Q: What does PBE give for Fe₈Lu₂Si [Amm2, No. 38]?
A: The largest local spin magnetic moment μ_spin is 2.220 μB.